Calculated properties

According to HSE06+SOC, Al2GeTe4 in I-4 has an intrinsic thermopower at 600 K of 118 μV/K and an intrinsic thermopower at 900 K of 76 μV/K.
According to r2SCAN+SOC, Cu₂MgO₄ in I4₁/a (remark: The undoped crystal's own electrons and holes change the coefficient by 10 μV/K or more up to 10¹⁸ per cm³ at 600 K and up to 10¹⁹ at 900 K, and the second set's often at heavier doping and lower temperature too. Those values, of which some even have their sign reversed, hang on the gap, and on giving electrons and holes the same relaxation time. r2SCAN usually makes a gap too narrow; The holes are so heavy that they may hop rather than move in bands, which the calculation assumes) has an intrinsic thermopower at 600 K of -477 μV/K and an intrinsic thermopower at 900 K of -376 μV/K.
According to HSE06+SOC, CrP₂ in C2/m has an intrinsic S at room temperature along the principal axis with the smallest σ of -1 μV/K, an intrinsic S at T = 600 K along the principal axis with the smallest σ of -4 μV/K and an intrinsic S at T = 900 K along the principal axis with the smallest σ of -8 μV/K.
At the r2SCAN+SOC level, Sb₂SeS₂ in Pnma (remark: The undoped crystal's own electrons and holes change the coefficient by 10 μV/K or more up to 10¹⁸ per cm³ at 600 K and up to 10¹⁹ at 900 K, and the second set's often at heavier doping and lower temperature too. Those values, of which some even have their sign reversed, hang on the gap, and on giving electrons and holes the same relaxation time. r2SCAN usually makes a gap too narrow. HSE06 gives these bands a gap of 0.73 eV) shows a S_a (undoped, 300 K) of 514 μV/K, a S_a (undoped, 600 K) of 308 μV/K, a S_a (undoped, 900 K) of 200 μV/K, a Seebeck coefficient S_b of the undoped material at room temperature of -11 μV/K, a Seebeck coefficient S_b of the undoped material at 600 K of -93 μV/K and a Seebeck coefficient S_b of the undoped material at 900 K of -117 μV/K.
At the r2SCAN+SOC level, BaPdTe in I4₁md (remark: The undoped crystal's own electrons and holes change the coefficient by 10 μV/K or more up to 10¹⁸ per cm³ at 600 K and up to 10¹⁹ at 900 K, and the second set's often at heavier doping and lower temperature too. Those values hang on the gap, and on giving electrons and holes the same relaxation time. r2SCAN usually makes a gap too narrow. HSE06 gives these bands a gap of 1.08 eV) shows an intrinsic thermopower at 600 K of 222 μV/K and an intrinsic thermopower at 900 K of 155 μV/K.
At the HSE06+SOC level, Ba₄VN₄ in P-1 shows an intrinsic thermopower along the most conductive direction at room temperature of 92 μV/K, an intrinsic thermopower along the most conductive direction at 600 K of 94 μV/K, an intrinsic thermopower along the most conductive direction at 900 K of 82 μV/K, a thermopower S at room temperature (undoped, direction of second-highest electrical conductivity) of -366 μV/K, a thermopower S at 600 K (undoped, direction of second-highest electrical conductivity) of -172 μV/K and a thermopower S at 900 K (undoped, direction of second-highest electrical conductivity) of -97 μV/K.
According to r2SCAN+SOC, Sr₆P₃N in R-3 (remark: The undoped crystal's own electrons and holes change the coefficient by 10 μV/K or more up to 10¹⁹ per cm³ at 900 K, and the second set's often at heavier doping and lower temperature too. Those values hang on the gap, and on giving electrons and holes the same relaxation time. r2SCAN usually makes a gap too narrow. HSE06 gives these bands a gap of 1.54 eV; The holes are so heavy that they may hop rather than move in bands, which the calculation assumes) has an intrinsic thermopower at 900 K of -641 μV/K.
According to r2SCAN+SOC, ZnIn₂TeSe₃ in P1 has an intrinsic thermopower along the most conductive direction at 600 K of -224 μV/K, an intrinsic thermopower along the most conductive direction at 900 K of -198 μV/K, a thermopower S at 600 K (undoped, direction of second-highest electrical conductivity) of -841 μV/K, a thermopower S at 900 K (undoped, direction of second-highest electrical conductivity) of -572 μV/K, an intrinsic S at T = 600 K along the principal axis with the smallest σ of -786 μV/K and an intrinsic S at T = 900 K along the principal axis with the smallest σ of -510 μV/K.
According to r2SCAN+SOC, CaAg₂SnS₄ in I-42m has an intrinsic thermopower at 900 K of -536 μV/K.
At the r2SCAN+SOC level, Cu2SnS3 in Cc (remark: The undoped crystal's own electrons and holes change the coefficient by 10 μV/K or more up to 10¹⁹ per cm³ at 300 K, up to 10²⁰ at 600 K and up to 10²⁰ at 900 K, and the second set's often at heavier doping and lower temperature too. Those values, of which some even have their sign reversed, hang on the gap, and on giving electrons and holes the same relaxation time. r2SCAN usually makes a gap too narrow. HSE06 gives these bands a gap of 0.57 eV) shows an intrinsic thermopower along the most conductive direction at room temperature of 32 μV/K, an intrinsic thermopower along the most conductive direction at 600 K of 38 μV/K, an intrinsic thermopower along the most conductive direction at 900 K of 17 μV/K, a thermopower S at room temperature (undoped, direction of second-highest electrical conductivity) of -81 μV/K, a thermopower S at 600 K (undoped, direction of second-highest electrical conductivity) of -61 μV/K and a thermopower S at 900 K (undoped, direction of second-highest electrical conductivity) of -45 μV/K.
At the HSE06+SOC level, La₂Ag₂O₂TeSe in P4mm shows an intrinsic thermopower at 900 K of -385 μV/K.
At the HSE06+SOC level, iridarsenite (IrAs₂) shows an intrinsic thermopower at 600 K of 645 μV/K and an intrinsic thermopower at 900 K of 408 μV/K.